At the DD-RSH-CAM level, a missing O atom (V_O) in PbZrO4 (I41/a, #88) (remark: further charges may be stable) shows a (2+/0) charge transition level above the VBM of 2.44 eV and a (2+/0) charge transition level below the CBM of 1.10 eV.
At the HSE06 hybrid DFT level, Fe incorporated on the Zn sublattice (Fe_Zn) in wurtzite zinc sulfide (P63mc, #186) shows a (1+/0) charge transition level above the VBM of 0.58 eV, a (1+/0) charge transition level below the CBM of 2.86 eV, a (0/1−) charge transition level above the VBM of 3.26 eV and a (0/1−) charge transition level below the CBM of 0.18 eV. When ZnS (phase not stated) is measured, the defect level above the valence band is 2.01 eV (for Fe, donor (0/+), substitutional on cation site) and the defect level above the valence band is 1.75 eV (for Fe, single donor (0/+)).
According to PBE0, Mg on Hf's site next to Y on Hf's site in monoclinic HfO2 (P21/c) has a (0/1−) charge transition level above the VBM of 1.40 eV and a (1−/3−) charge transition level above the VBM of 1.99 eV.
According to r2SCAN with HSE06 band edges, an O interstitial (O_i) in Bi7Ta3O18 (P1, #1) (remark: further charges may be stable) has a (0/2−) charge transition level above the VBM of 1.18 eV and a (0/2−) charge transition level below the CBM of 2.49 eV.
At the r2SCAN with HSE06 band edges level, a vanadium interstitial in scheelite-type scandium vanadate (remark: further charges may be stable) shows a (5+/3+) charge transition level above the VBM of 1.75 eV, a (5+/3+) charge transition level below the CBM of 2.23 eV, a (3+/2+) charge transition level above the VBM of 2.24 eV, a (3+/2+) charge transition level below the CBM of 1.73 eV, a (2+/1+) charge transition level above the VBM of 2.62 eV and a (2+/1+) charge transition level below the CBM of 1.36 eV.
According to PBE0, the vacancy-Si pair (V_Ge–Si_Ge) in alpha-quartz germanium dioxide (remark: the host may rearrange around Si_Ge–v_Ge(-2); Si_Ge–v_Ge(-4) may not be converged; Si_Ge–v_Ge can rearrange into a lower defect) has a (2−/4−) charge transition level above the VBM of 5.09 eV.
At the r2SCAN with HSE06 band edges level, Ag on Ga's site in chalcopyrite AgGaSe2 (I-42d) (remark: further charges may be stable) shows a (1−/2−) charge transition level above the VBM of 1.05 eV and a (1−/2−) charge transition level below the CBM of 0.35 eV.
At the DD-RSH-CAM level, S vacancy in Sb8Se3S9 (P-1) (site 2i at 0.48 0.81 0.21) (remark: further charges may be stable) shows a (2+/0) charge transition level above the VBM of 1.04 eV and a (2+/0) charge transition level below the CBM of 0.62 eV.